Calculated properties

## metathesis reaction SiH2I2 + In(CH3)3 → SiHI2CH3 + InH(CH3)2 in the gas phase
PW6B95-D3(BJ)//ωB97X-D3(BJ) results
remark: not checked against measurements; part of the path wasn't followed, so the barrier may be higher
singlet TS enthalpy at 298 K with respect to the isolated reactants: 64.2 kJ/mol